Calculations on hole carriers in Ag2ZnO4 (#88) with HSE06 + SOC yield a S (600 K, doping 1e+18 cm⁻³) of 791 uV/K, a S (600 K, doping 1e+19 cm⁻³) of 592 uV/K, a S (600 K, doping 1e+20 cm⁻³) of 394 uV/K and a S (600 K, doping 1e+21 cm⁻³) of 195 uV/K.
Calculations on electron transport in strontium germanate (SrGeO3) (#221) with HSE06 + SOC yield a S (600 K, doping 1e+18 cm⁻³) of -378 uV/K, a S (600 K, doping 1e+19 cm⁻³) of -190 uV/K and a S (600 K, doping 1e+20 cm⁻³) of -59 uV/K.
Calculations on electrons in MgCd3Te4 (I-42m) with HSE06 + SOC yield a S (600 K, doping 1e+18 cm⁻³) of -324 uV/K, a S (600 K, doping 1e+19 cm⁻³) of -146 uV/K and a S (600 K, doping 1e+20 cm⁻³) of -45 uV/K.
Calculations on holes in InGa3As4 (P-43m) with HSE06 + SOC yield a S (600 K, doping 1e+18 cm⁻³) of 549 uV/K, a S (600 K, doping 1e+19 cm⁻³) of 353 uV/K, a S (600 K, doping 1e+20 cm⁻³) of 178 uV/K and a S (600 K, doping 1e+21 cm⁻³) of 69 uV/K.
With HSE06 + SOC, we obtain for holes in BaTeSe (Imm2) a S (600 K, doping 1e+18 cm⁻³) of -8 uV/K, a S (600 K, doping 1e+19 cm⁻³) of -8 uV/K, a S (600 K, doping 1e+20 cm⁻³) of -9 uV/K and a S (600 K, doping 1e+21 cm⁻³) of -26 uV/K.
Calculations on hole carriers in Sr2ZnP2 (#36) with HSE06 + SOC yield a S (600 K, doping 1e+18 cm⁻³) of 544 uV/K, a S (600 K, doping 1e+19 cm⁻³) of 349 uV/K, a S (600 K, doping 1e+20 cm⁻³) of 182 uV/K and a S (600 K, doping 1e+21 cm⁻³) of 79 uV/K.
With HSE06 + SOC, we obtain for hole carriers in Sr2MoO5 (#1) (remark: The holes are so heavy that they may hop rather than move in bands, which the calculation assumes) a S (600 K, doping 1e+18 cm⁻³) of 823 uV/K, a S (600 K, doping 1e+19 cm⁻³) of 624 uV/K, a S (600 K, doping 1e+20 cm⁻³) of 426 uV/K and a S (600 K, doping 1e+21 cm⁻³) of 226 uV/K.
With HSE06 + SOC, we obtain for electrons in MgZnSe2 (Pmn21) a S (600 K, doping 1e+18 cm⁻³) of -360 uV/K, a S (600 K, doping 1e+19 cm⁻³) of -175 uV/K and a S (600 K, doping 1e+20 cm⁻³) of -53 uV/K.